formula  symmetry  system  method  remark  result
zinc-blende SnGe  -  +1.5% biaxial strain in the (001) plane  GFN1-xTB (tight binding)  -  strain energy 2.754 meV atom⁻¹; avg. in-plane stress (+ = tension) 1.016 GPa
InAlO$_3$  R3c  -  HSE06  -  theoretical lowest direct bandgap 3.856 eV
IrLi$_3$N  Pm$\bar{3}$m  -  PBEsol  -  magnetization M 0.3 μB per atom
Mg$_3$ZnS$_4$  Pm$\bar{3}$m  -0.75% biaxial strain in the (001) plane  PBEsol  without LO-TO splitting  top zone-centre optical mode 330 cm^-1
Co$_2$NBr  P3m1  -  MS2  -  magnetization M 1.2 μB per atom
Cu$_2$CdSiO$_4$  P$\bar{3}$m1  -  MACE-MPA-0 (machine-learned potential)  -  cell volume per atom 12 A^3/atom
Sc2GaN3  I4/mmm  -  PBEsol  -  wavenumber of the lowest-lying optical phonon at the Brillouin zone centre (negative if imaginary) 55.41 cm^-1
Sc$_2$InGaS$_6$  Cm  -1% biaxial strain in the (001) plane  PBEsol  -  theoretical lowest direct bandgap 1.659 eV